Computed values

With hybrid DFT (HSE06), we obtain for H interstitial near the interface of SiO2 and Si0.5Ge0.5(001) strained to Si (within amorphous SiO2, 5.6 Å off interface 1, attached to 1 O in charge state q = +1, to 1 Si in charge state q = -1) (remark: one site in one model; one charge is only metastable; this method missed its lab check) a thermodynamic charge transition level ε(+1/0) referenced to the Si0.5Ge0.5 valence band maximum of 1.11 eV, a trap depth below the Si0.5Ge0.5 conduction band edge, +1/0 transition of -0.37 eV, an Et − Ev (+1/0), a-SiO2 of 5.43 eV and a separation between the amorphous SiO2 conduction-band edge and the +1/0 trap level, EC − Et of 2.04 eV.
With hybrid DFT (HSE06), we obtain for a Ge vacancy near the interface of coherently strained Si0.5Ge0.5 on a Si(001) substrate (3.5 Å deep in Si0.5Ge0.5 from interface 1, site coordinated by 2 Ge and 2 Si) (remark: one site in one model; this method missed its lab check) a thermodynamic charge transition level ε(-1/-2) referenced to the Si0.5Ge0.5 valence band maximum of 0.42 eV, a trap depth below the Si0.5Ge0.5 conduction band edge, -1/-2 transition of 0.32 eV, a -1/-2 trap level above the silicon valence band edge of 0.93 eV and a thermodynamic transition level (-1/-2), energy below the conduction band minimum of Si of 0.20 eV.
With HISS, we obtain for the H interstitial near the interface between HfO2/SiO2 and Si0.5Ge0.5(001) strained to Si (6.7 Å into the Si0.5Ge0.5 from interface 1, the upper (001) face of Si0.5Ge0.5 against SiO2, bonded to 1 Ge + 1 Si at charge +1, bonded to 1 Si at charge -1) (remark: one site in one model; a metastable level in HSE06; the same calculation in HSE06 missed its lab check) a thermodynamic charge transition level ε(0/-1) referenced to the Si0.5Ge0.5 valence band maximum of 0.25 eV.